Simulation summary

[SevenNet-0 (machine-learned potential)] RuNi (R-3m), +2% biaxial strain in the (0001) plane: mean atomic volume = 12.9 Å3/atom
[PET-OMat-S (machine-learned potential)] WTi₃Si₄ (Pmm2, No. 25): mean atomic volume = 14.9 Å3/atom
[DFT (PBEsol)] Sn₃Ge₅ (P3m1, No. 156), +2.25% strain applied along the [112̄0] axis: strain averaged over the two transverse directions = -0.651 %
[GFN1-xTB (tight binding)] W₂S₃Se (P3m1, No. 156), +3% strain applied along the [112̄0] axis: calculated direct band gap = 1.502 eV
[DFT (PBEsol)] Pb₂SnSe₃ (Pmmm, No. 47), at a pressure of 4.5 GPa: density of electronic states g(E) within roughly 0.4 eV on either side of the Fermi level = 0.405 states/eV per atom
[r2SCAN meta-GGA] InAlAsSb (R3m, No. 160), -1.5% strain applied along the [0001] axis: E_strain = 1.984 meV/atom, σ (uniaxial, tension positive) = -1.475 GPa
[DFT (PBEsol)] Sn5S2Se2Te (Imm2), -0.75% biaxial strain in the (010) plane: cell length a = 4.158 angstrom, length of lattice vector b = 5.970 angstrom, c-axis length = 20.83 angstrom, calculated density = 6.056 g/cm3, mean nearest-neighbour distance = 2.898 angstrom, shortest Sn–neighbor distance in the first coordination shell = 2.854 angstrom
[rev-vdW-DF2] HfMoS₃Te (P3m1, No. 156), (0001) in-plane biaxial strain of -1%: lattice strain perpendicular to the (0001) planes = 0.267 %
[rVV10] HfTiO₄ (R3̄m, No. 166), at a pressure of 20 GPa: directionally averaged hole effective mass (harmonic mean) = 0.658 m₀
[B3LYP] HfSi₅N₈ (I4̄, No. 82): calculated direct band gap = 5.432 eV
[HSE06@PBE] BiSbSe2I2 (Pmn21), -2.25% biaxial strain in the (010) plane: calculated direct band gap = 2.017 eV
[DFT (PBE)] Ba2ScTaO6 (P4/mmm), on the lattice of Ba2GaTaO6: mean nearest-neighbour distance = 2.156 angstrom, average nearest-neighbor distance at the 6-coordinate Sc site = 2.084 angstrom